According to HSE06 hybrid DFT, a C atom (bonded to 3 Si at 1.84 to 1.88 Å; 2.6 Å from the defect's centre; 1.0 Å into the 4H-SiC from the interface at the C face (000-1) of 4H-SiC) at interstitial H (charge 0; spin moment 1 μB; 1.0 Å into the amorphous SiO2 from the interface at the C face (000-1) of 4H-SiC) in a stack of nitrided SiO2 on the (0001) and (000-1) faces of 4H-SiC (remark: one small model of the interface; the H stays a proton, with its electrons on the stack's own atoms) has an IAO partial charge on C in the ground state of -0.82 e.